DFT results

With PBEsol, we obtain for an aluminum substitutional on germanium (Al$_{\mathrm{Ge}}$) in Co$_3$Mn$_2$Ge in P-3m1, trigonal (sublattice concentration 1/6) a density of electronic states g(E) within roughly 0.4 eV on either side of the Fermi level of 0.536 states/eV per atom, a spin polarization around the Fermi energy of 79.39 %, a net μ$_{spin}$ per cell of 53 μB and a max. atomic spin moment m$_s$ of 2.857 μB.
With r2SCAN+D3(BJ), we obtain for AtBr2Cl in Cmc21 (remark: doubtful: it relaxed to a cell whose proportions differ from the given one's by over 8%) an incompressibility of 13 GPa.
Calculations on the (010) Sr$_2$ZnNBi surface in P2$_1$/m, monoclinic (t$_{film}$ = 8.4 Å) with PBEsol yield a computed smallest direct gap of 0.772 eV.
With OFR2, we obtain for a gallium substitutional on aluminum (Ga$_{\mathrm{Al}}$) (next to 6 Al, 2 Ir and 5 Pd) in Al$_4$Pd$_3$Ir in R3, rhombohedral (sublattice concentration 1/16) (remark: doubtful: it includes the strain energy of another functional's geometry) a substitution energy E$_{sub}$ of 0.61 eV.
Calculations on As substituting for O in Fe3O4 in I41/amd (1 in 16) with r2SCAN yield a substitution energy E$_{sub}$ of 5.12 eV.
Calculations on the (010) Sn$_2$Ni$_3$CuSb surface in Cm, monoclinic (t$_{film}$ = 9.9 Å) with r2SCAN yield a computed bandgap energy of 0.00 eV.
With SevenNet-l3i5 (machine-learned potential), we obtain for Cu$_4$AgPt$_3$ in Pmm2, orthorhombic a ΔE$_f$ of -0.09 eV/atom.
With OFR2, we obtain for PdPt$_4$Fe$_5$ in C2/m, monoclinic a density of electronic states g(E) within roughly 0.4 eV on either side of the Fermi level of 0.671 states/eV per atom, a spin polarization around the Fermi energy of -39.08 % and a max. atomic spin moment m$_s$ of 2.973 μB.
With PBEsol, we obtain for Fe$_5$Eu in P6/mmm, hexagonal a density of electronic states g(E) within roughly 0.4 eV on either side of the Fermi level of 2.351 states/eV per atom, a spin polarization around the Fermi energy of 47.55 % and a max. atomic spin moment m$_s$ of 6.212 μB.
With PBEsol, we obtain for MgTi5Ni6 in Immm a computed bandgap energy of 0.00 eV.
Calculations on an iridium substitutional on platinum (Ir$_{\mathrm{Pt}}$) in L12 Pt$_3$Cr (sublattice concentration 1/24) with PBEsol yield a substitution energy E$_{sub}$ of 0.18 eV.
Calculations on SrRuSi3 in I4mm with PBEsol yield a ΔE$_f$ of -0.50 eV/atom.
Calculations on a neutral vacancy on the iridium sublattice (V$_{\mathrm{Ir}}$) (next to 12 Ir) in InIr$_7$ in Fm-3m, cubic (in the iridium-rich limit, using a cell of 32 atoms) with optB88-vdW (remark: doubtful: it includes the strain energy of another functional's geometry) yield an E$_{form}$ of 2.37 eV.
Calculations on V$_2$Al$_2$O$_7$ in C2/c, monoclinic with r2SCAN yield a cell volume per atom of 11.4 A^3/atom.
Calculations on the (11-20) surface of CdZn4S2Te3 in R3m (8.3 Å film) with HSE06 yield a computed bandgap energy of 2.58 eV.
Calculations on the (101) AgNiPt$_4$ surface in P4/mmm, tetragonal (t$_{film}$ = 8.0 Å) with MACE-MPA-0 (machine-learned potential) yield a surface formation energy of 1.71 J/m².
With DD-RSH-CAM, we obtain for Zn substituting for Al in Sr2AlNbO6 in Fm-3m (1 in 4) (remark: doubtful) a net μ$_{spin}$ per cell of 1 μB.
With DD-r2SCANH, we obtain for P substituting for O (site 4 of 4) in YScTa2O8 in C2 (1 in 16) a computed occupied-unoccupied gap of 2.236 eV, a net μ$_{spin}$ per cell of 1 μB and a max. atomic spin moment m$_s$ of 0.354 μB.
Calculations on ScOCl in Pmmn, orthorhombic with r2SCAN+D3(BJ) (remark: doubtful) yield an effective mass of electrons of 1.81 mₑ.
With PBEsol, we obtain for L12 NiFe$_3$ a computed bandgap energy of 0.00 eV.
With SOGGA, we obtain for the neutral boron interstitial (B$_{\mathrm{i}}$) in InAuMg$_2$ in P4/mmm, tetragonal (32-atom host supercell, chemical potentials taken from the elemental phases) (remark: doubtful: it includes the strain energy of another functional's geometry) an E$_{form}$ of 2.15 eV.
Calculations on a neutral vacancy on the rubidium sublattice (V$_{\mathrm{Rb}}$) in MnRbCl$_2$Br in I4/mcm, tetragonal (40-atom host supercell, chemical potentials taken from the elemental phases) with r2SCAN yield an E$_{form}$ of 5.07 eV.
With r2SCAN, we obtain for La4BiAs2Te in P-1 an a-axis length of 9.006 Å, a lattice parameter b of 9.022 Å, a unit-cell parameter c of 9.033 Å, a density of 6.646 g/cc, a mean nearest-neighbour distance of 3.142 Å and a mean nearest-neighbour (NN) distance of arsenic for a coordination number of 6 of 3.147 Å.
Calculations on a 2D sheet of ScLuS$_2$Br$_2$ with r2SCAN (remark: doubtful) yield an electron affinity of 4.44 eV.
Calculations on L12-ordered PtFe$_3$ with vdW-DF2 yield a density of electronic states g(E) within roughly 0.4 eV on either side of the Fermi level of 1.085 states/eV per atom, a spin polarization around the Fermi energy of -45.31 % and a max. atomic spin moment m$_s$ of 2.620 μB. In experiments on PtFe3 (Pm-3m), the ordered moment is 2.7 μB (Cu3Au type, for Fe, 4.2 K, atomically ordered).
With PBEsol, we obtain for Ni$_5$Pd$_2$Fe$_2$ in C2/m, monoclinic a total magnetic moment per atom of 1.06 μB per atom.
Calculations on Be2HgZnSe4 in Cm, no. 8 with r2SCAN yield a ΔE$_f$ of -0.66 eV/atom.
With optB88-vdW, we obtain for Zr6V5BiC2 in R3m (middle pair) (remark: doubtful: it includes the strain energy of another functional's geometry) a pair association energy (negative favors association) of 0.030 eV.
Calculations on Ru5Ni in R32 with r2SCAN yield an a-axis length of 4.615 Å, a unit-cell parameter c of 12.73 Å, a density of 11.96 g/cc, a mean nearest-neighbour distance of 2.614 Å and a minimum distance between any two atoms of 2.614 Å.
With GFN1-xTB (tight binding), we obtain for corundum-type Ti$_2$O$_3$ in R-3c, rhombohedral a density of electronic states g(E) within roughly 0.4 eV on either side of the Fermi level of 1.633 states/eV per atom.
With PBEsol, we obtain for Cu$_2$Fe$_4$Ti$_5$Zr in I4/mmm, tetragonal a density of electronic states g(E) within roughly 0.4 eV on either side of the Fermi level of 0.856 states/eV per atom and an excess enthalpy over a mechanical mixture of P4/mmm Zr$_3$Fe$_2$Cu and P4/mmm Ti$_3$Fe$_2$Cu of 35.95 meV per atom.
Calculations on Ga substituting for Hg in Cd5HgSeTe5 in P3m1 (1 in 4) with r2SCAN+D4 (remark: doubtful: it includes the strain energy of another functional's geometry) yield a substitution energy E$_{sub}$ of 0.27 eV.